Simulation summary

Task: estimate the HSE06 hybrid DFT result for the (100) facet of PoGa2Se4 [I4/m] (d_slab = 11.3 Å).
Answer: E_vac − E_CBM 4.43 eV